Simulation summary

Task: estimate the r2SCAN+rVV10 result for an F atom (in F4Mo; bonded to Mo) of reacted MoF6 (split into F4Mo (on Al and N) and 2 × F (on Al)) on bare AlN(10-10) (coverage 1.08 per nm²) (remark: other products may be lower).
Answer: bond length F-Mo 1.83 Å and height above the adsorbate-free surface's top heavy atom 3.1 Å

Task: estimate the r²SCAN result for an unsupported nanowire of diameter 1.36 nm with its axis along [010], made of TiSi (space group Pnma) (36 atoms per repeat, as Ti18Si18, 300 K, current along the wire) (remark: not checked against measurements; magnetic here, unlike the bulk, perhaps spuriously; functionals differ widely on its moments; another spin state competes).
Answer: ballistic conductance (Fermi level shifted by -0.2 eV) 5.27 G₀, ballistic conductance (Fermi level shifted by -0.1 eV) 4.04 G₀, ballistic conductance (Fermi level shifted by +0.1 eV) 4.34 G₀ and ballistic conductance (Fermi level shifted by +0.2 eV) 3.38 G₀

Q: What does r2SCAN ΔSCF on r2SCAN+rVV10 geometries give for a surface Ti atom (bonded to 8 Si, and to O of the adsorbate; 0.1 Å above the adsorbate-free surface's top heavy atom; one of 2 alike) beside intact adsorbed Ti(OiPr)4 on clean C54 TiSi<sub>2</sub>(001) surface (coverage 0.64 per nm²) (remark: its lab check passed, but had no case like this; the thin slab distorts; the surface is metastable, as it has a lower form)?
A: The core-level Ti 2p3/2 binding-energy shift (relative to the substrate's own line) is 0.90 eV, the initial-state part of the Ti 2p3/2 shift (relative to the substrate's own line) is 1.18 eV and the final-state (screening) part of the Ti 2p3/2 shift (relative to the substrate's own line) is -0.28 eV.

Q: What does LDA on r2SCAN+rVV10 geometries give for a free-standing (100) film of 8 cation layers cut from tetragonal (P42/nmc) Hf0.5Zr0.5O2 (indexed on a 3.6 × 3.6 × 5.2 Å cell, Hf and Zr in alternate planes, with 1 HF taken up on each face per 37 Å² cell) (remark: not checked against measurements)?
A: The energy of the crystal that it was cut from relative to the bulk monoclinic (P21/c) phase is 84.5 meV per cation.